Simulation summary

largely disordered AlHf on a-Al₂O₃, with 2 interfacial O atoms per nm²; r2SCAN with HSE06 band edges (remark: a learned potential made the glass; doubtful); Schottky barrier height for holes 4.935 eV
P-3m1 PtS2(0001) on R-3m KPrTe2(0001); r2SCAN+rVV10; interface separation energy 0.30 J/m2; shortest interfacial contact distance 3.16 Å; interface dipole 2.55 eV